First-principles data

ωB97M-V//ωB97X-D3(BJ) gives the gas-phase dissociation GaMe3⁻ → GaMe2⁻ + CH3 (remark: not checked against measurements; the ion is at best metastable) a D(0 K) of 2.05 eV.